Calculated properties

Formula & Case & Functional & Remark & Result \\
\hline
thermal ALD of Mo on Mo(111) using CpMo(CO)2(η3-C3H5) followed by O$_3$ & doses: 10 Pa for 2 s then 100 Pa for 10 s, with 5 s purges & a mean-field microkinetic model on rev-vdW-DF2 (worse than guessing on published processes) & this model missed its lab check; the growth of metal is probably false, as such processes give oxides; the precursor already loosens a ligand as it lands; the model has no sink for the precursor's carbon, so any that stays limits growth; saturation is unsure, as dense layers rebuild the surface; no growth of Mo, with solid MoO2 favoured; that may be false, as this functional puts deposition too far uphill & net GPC (Mo, 100 °C) 0.00 atoms/nm²; net GPC (Mo, 200 °C) 0.00 atoms/nm² \\
thermal (non-plasma) ALD of MoSi$_2$ on the Mo/Si-terminated tetragonal MoSi$_2$(110) surface, MoO$_2$Cl$_2$ first, then SiH$_4$, then H$_2$ & doses: 10 Pa for 2 s then 100 Pa for 10 s then 100 Pa for 10 s, with 5 s purges & a mean-field microkinetic model on r2SCAN+rVV10//rev-vdW-DF2 (worse than guessing on published processes) & this model missed its lab check; no growth of MoSi2, with solid SiO2 favoured; that may be false, as this functional puts deposition too far uphill; not yet steady & net GPC (Mo, 200 °C) 0.021 atoms/nm²; net GPC (Si, 200 °C) 0.041 atoms/nm² \\